HSE06@PBE run on ZrO2 [Pca21], (100) surface, 10.5 Å film (remark: doubtful: the cells may differ in a second way, such as a distortion that only some of them made, so their differences needn't come from the stated change) finished: calculated VBM–CBM gap = 5.48 eV; vs lab value: bulk ZrO2 (phase not stated): band gap = 6.0 eV (298 K)
r2SCAN meta-GGA run on monoclinic Al₃Ga₂InAs₂P₄ [Cm, No. 8] finished: calculated VBM–CBM gap = 1.64 eV
HSEsol run on wurtzite AlAs finished: calculated VBM–CBM gap = 2.36 eV; vs lab value: AlAs (F-43m): band gap = 2.16 eV (298 K)
revPBE run on CsI, (001)-oriented film, about 12 Å thick, with K for the outermost Cs finished: calculated VBM–CBM gap = 3.75 eV
AM05 run on tetragonal GaHf₂ [I4/mcm, No. 140] finished: calculated VBM–CBM gap = 0.00 eV; vs lab value: band gap = 0 eV (C16 (Al2Cu type), a metal, no gap)
DFT (PBE) run on orthorhombic NiTiGe₂ [Pmn2₁, No. 31], (010) facet, 11.5 Å film finished: calculated VBM–CBM gap = 0.00 eV
r2SCAN meta-GGA run on Na3VO4 [I-42m], (100) surface, 7.5 Å film finished: calculated VBM–CBM gap = 2.63 eV
r²SCAN+D3(BJ) run on orthorhombic SiSn [Amm2, No. 38] finished: calculated VBM–CBM gap = 0.00 eV